Pca2₁ ZrO2 with Mg on 6.25% and Nb on 12.5% of the cation sites, zero stress, single Zr26Nb4Mg2O64 SQS, single domain, axis 1 ∥ long axis, axis 3 ∥ P (fluorite reference)
functional: DFT-r2SCAN
remark: not checked against measurements
elastic constant C44: 78 GPa
elastic constant C55: 70 GPa
elastic constant C66: 108 GPa

polar orthorhombic (Pca21) Hf0.25Zr0.75O2 with Ba on 3.12% of the cation sites and compensating vacancies on 1.56% of the O sites, zero stress, single Zr24Hf7BaO63 SQS, single domain, axis 1 ∥ long axis, axis 3 ∥ P (fluorite reference)
functional: DFT-r2SCAN
remark: not checked against measurements
elastic constant C44: 85 GPa
elastic constant C55: 78 GPa
elastic constant C66: 111 GPa

Pca2₁ ZrO2 with Mg on 6.25% and Mo on 6.25% of the cation sites, zero stress, single Zr28Mg2Mo2O64 SQS, single domain, axis 1 ∥ long axis, axis 3 ∥ P (fluorite reference)
functional: DFT (LDA)
remark: not checked against measurements
elastic constant C44: 79 GPa
elastic constant C55: 82 GPa
elastic constant C66: 115 GPa

Pca2₁ Hf0.5Zr0.5O2 with Ca on 3.12% and W on 3.12% of the cation sites, zero stress, single Hf15Zr15CaWO64 SQS, single domain, axis 1 ∥ long axis, axis 3 ∥ P (fluorite reference)
functional: r2SCAN+rVV10
remark: not checked against measurements
elastic constant C44: 90 GPa
elastic constant C55: 89 GPa
elastic constant C66: 128 GPa

Pca2₁ ZrO2 with Mg on 6.25% and W on 6.25% of the cation sites, zero stress, single Zr28Mg2W2O64 SQS, single domain, axis 1 ∥ long axis, axis 3 ∥ P (fluorite reference)
functional: DFT-PBEsol
remark: not checked against measurements
elastic constant C44: 76 GPa
elastic constant C55: 74 GPa
elastic constant C66: 107 GPa

polar orthorhombic (Pca2_1) HfO2, Ca on 3.12% of cation sites, compensating O vacancies on 1.56% of O sites, uncompensated O vacancies on 3.12% of O sites, zero stress, single Hf31CaO61 SQS, single domain, axis 1 ∥ long axis, axis 3 ∥ P (fluorite reference)
functional: DFT-HSE06
remark: not checked against measurements
elastic constant C44: 91 GPa
elastic constant C55: 80 GPa
elastic constant C66: 119 GPa

polar orthorhombic (Pca21) ZrO2 with Ge on 3.12% of the cation sites and Sn on 3.12% of the cation sites, stress-free, one quasi-random Zr30GeSnO64 cell, single domain, axis 1 the long one and 3 along the polarization as counted from fluorite
functional: DFT-r2SCAN
remark: not checked against measurements
elastic constant C44: 80 GPa
elastic constant C55: 65 GPa
elastic constant C66: 104 GPa

polar o-phase HfO2 (Pca21, No. 29) with S at an anion-site fraction of 6.25%, stress-free Hf32O60S4 cell, monodomain, 1 = long axis, 3 = polarization direction with fluorite as the nonpolar reference
functional: DFT-PBEsol
remark: not checked against measurements
elastic constant C44: 55 GPa
elastic constant C55: 89 GPa
elastic constant C66: 122 GPa

Pca2₁ HfO2 with Sc on 6.25% and P on 6.25% of the cation sites, zero stress, single Hf28Sc2P2O64 SQS, single domain, axis 1 ∥ long axis, axis 3 ∥ P (fluorite reference)
functional: r2SCAN+rVV10
remark: not checked against measurements
elastic constant C44: 76 GPa
elastic constant C55: 53 GPa
elastic constant C66: 93 GPa

polar orthorhombic (Pca21) Hf0.5Zr0.5O2 with La on 3.12% of the cation sites and H on 1.56% of the anion sites, stress-free, one quasi-random Zr16Hf15LaO63H cell, single domain, axis 1 the long one and 3 along the polarization as counted from fluorite
functional: DFT-HSE06
remark: not checked against measurements
elastic constant C44: 93 GPa
elastic constant C55: 83 GPa
elastic constant C66: 122 GPa

Sc,Cl-codoped polar orthorhombic ZrO2 (Pca2₁) with Sc on 6.25% of cation sites and Cl on 3.12% of anion sites, zero stress, single Zr30Sc2O62Cl2 SQS, single domain, axis 1 ∥ long axis, axis 3 ∥ P (fluorite reference)
functional: DFT (LDA)
remark: not checked against measurements
elastic constant C44: 81 GPa
elastic constant C55: 88 GPa
elastic constant C66: 122 GPa

polar orthorhombic (Pca21) HfO2 with C on 3.12% of the anion sites and compensating vacancies on 3.12% of the O sites, stress-free Hf32C2O60 cell, monodomain, 1 = long axis, 3 = polarization direction with fluorite as the nonpolar reference
functional: DFT-r2SCAN
remark: not checked against measurements
elastic constant C44: 88 GPa
elastic constant C55: 85 GPa
elastic constant C66: 123 GPa

Y,H-codoped polar orthorhombic Hf0.5Zr0.5O2 (Pca2₁) with Y on 6.25% of cation sites and H on 3.12% of anion sites, zero stress, single Hf15Zr15Y2O62H2 SQS, single domain, axis 1 ∥ long axis, axis 3 ∥ P (fluorite reference)
functional: DFT-PBEsol
remark: not checked against measurements
elastic constant C44: 83 GPa
elastic constant C55: 81 GPa
elastic constant C66: 117 GPa

polar orthorhombic (Pca21) HfO2 with Y on 12.5% of the cation sites and compensating vacancies on 3.12% of the O sites, ε_biax = -2%, (001) film, one Hf28Y4O62 SQS, monodomain, axes: 1 long, 3 along P (P = 0 in fluorite)
functional: DFT (LDA)
remark: not checked against measurements
elastic constant C44: 75 GPa
elastic constant C55: 77 GPa
elastic constant C66: 112 GPa